Calculated properties

RhMnP (P$\bar{6}$2m), chlorine atom occupying a phosphorus lattice site (Cl$_\text{P}$) (next to 3 Mn and 6 Rh), substituted fraction x = 1/9
functional: HSE06
remark: doubtful: it includes the strain energy of another functional's geometry
substitutional energy: 2.43 eV

Sn$_2$Ni$_3$Au$_2$ (R$\bar{3}$m), neutral antisite nickel on the gold sublattice (Ni$_\text{Au}$), vs. pure elements, 28 atoms/cell
functional: PET-OMat-S (machine-learned potential)
E$_{form}$: 0.32 eV

Zn$_3$HgS$_4$ (P$\bar{4}$3m), cadmium atom occupying a mercury lattice site (Cd$_\text{Hg}$), substituted fraction x = 1/4
functional: SG4
substitutional energy: -0.86 eV

Ga$_2$Al$_2$Pd$_2$Sc$_3$ (Pm)
functional: optB88-vdW
remark: doubtful: it includes the strain energy of another functional's geometry
mixing enthalpy with respect to P$\bar{6}$ Sc$_3$Pd$_2$Ga$_4$ and P$\bar{6}$ Sc$_3$Pd$_2$Al$_4$: -18.39 meV/atom